Simulation summary

| formula | space group | system | theory | remark | result |
|---|---|---|---|---|---|
| cubic boron monoarsenide | - | - | r2SCAN's harmonic phonons | - | zero-point correction to Eg from r2SCAN phonons, excluding lattice expansion -98 meV; phonon-induced bandgap shift ΔEg at T = 300 K (r2SCAN phonons, no thermal expansion) -124 meV |
| Ni6Si2B | P-62m | - | derived from r2SCAN and from the RPA on formation and cohesion (on r2SCAN's orbitals) | - | heat released on formation per unit volume in the random phase approximation 5.96 kJ/cm³ |
| Nb2CrB2 | P4/mbm | - | r2SCAN meta-GGA | the magnetic order is undecided | magnetic moment per atom 0.03 μB per atom |
| Ti5VC6 | C2/m | - | the RPA on formation and cohesion (on r2SCAN's orbitals) | from hcp Ti | RPA formation energy -0.85 eV atom⁻¹ |
| V2MnSi6 | C222 | - | r2SCAN meta-GGA | - | calculated bandgap 0.00 eV |
| LiLa2RuO6 | P21/c | - | r2SCAN meta-GGA | - | maximum altermagnetic spin splitting 0.15 eV; average AM spin splitting 0.020 eV; energy gain of the most stable altermagnetic configuration over the lowest non-altermagnetic one -2.9 meV per magnetic atom |
| NH4HCO2 | Pc | (010) surface | r2SCAN+rVV10 | - | surface energy per unit area 0.34 J m⁻² |
| Mg7Al22O40 | Cm | (001) slab | r2SCAN meta-GGA | may be polar | surface energy per unit area 2.85 J m⁻² |
| lithium calcium orthosilicate (Li2CaSiO4) | I-42m | - | the Bethe-Salpeter equation (on r2SCAN's bands) | - | Eb^BSE (lowest singlet exciton) 1.155 eV; energy of the first bright exciton relative to the lowest singlet exciton 124 meV; E(first non-dark singlet) − E(S1) 124 meV; total oscillator strength of the lowest bright exciton 1.06 per nm³; polarization-maximized oscillator strength of the lowest bright excitonic transition 1.6 per nm³; exciton singlet–triplet splitting 267.1 meV |
| monoclinic arsenic(III) selenide | - | - | diffusion Monte Carlo on cohesion (with LDA's fixed nodes, against r2SCAN+rVV10) | - | ΔE_coh (DMC − DFT) -0.17 eV atom⁻¹ |
| BaRh2Cu | R3m | - | r2SCAN meta-GGA | - | formation energy from the elements -0.15 eV atom⁻¹ |
| Ru4Ir5 | I4/mmm | (211) slab | r2SCAN meta-GGA | - | surface energy per unit area 3.07 J m⁻² |
| Eu3Si4P6 | P2_1/m | - | r2SCAN meta-GGA | - | formation energy from the elements -0.77 eV atom⁻¹ |
| Th3Si4 | Immm | - | r2SCAN meta-GGA | - | G 52 GPa; Young's modulus E 133 GPa |
| ZrTaN | P4/nmm | - | r2SCAN meta-GGA | - | density 10.95 g/cm³; decomposition energy (negative if stable) 33 meV atom⁻¹; cohesive energy per atom 7.42 eV atom⁻¹; DOS at the Fermi level 0.47 per eV per atom |
| NaCrF4 | P2_1/c | - | PBEsol+DMFT at 600 K | - | proportion of states on the magnetic ions at the poorer edge of the DMFT band gap, defined as 0 if the gap is absent or set by a broad band 87 % |